Computed values

Calculations on ThNCl in R$\bar{3}$m, no. 166 with r2SCAN+rVV10 yield an E$_f$ of -2.44 eV per atom.
With PBE, we obtain for NaCl-type CeTe a density ρ of 6.86 g/cc, a ΔE vs. competing phases of -149 meV/atom, an E$_{coh}$ of 4.78 eV per atom and a N(E$_F$) of 3.20 per eV per atom.